| Crystal | Symmetry | Case | Method | Remark | Result |
|---|---|---|---|---|---|
| WPt4Cu3 | #139 | - | PET-OMat-S (machine-learned potential) | - | lowest optical phonon frequency at Γ (imaginary shown as negative) 75.14 1/cm |
| LuCd8S9 | #8 | small pair separation | DFT (r2SCAN) | doubtful | binding energy Eb of the defect pair (negative for attraction) 0.414 eV |
| Zr2TiPd4Sb4 | I-42m | - | PET-MAD-S 1.6 (machine-learned potential) | - | θD from elastic constants 259.7 K |
| Ca2CoNi3As4 | #21 | Pd-for-Ni substitution (4-fold site), sublattice concentration 1/9 | DFT (PBEsol) | - | ΔE_sub -0.24 eV |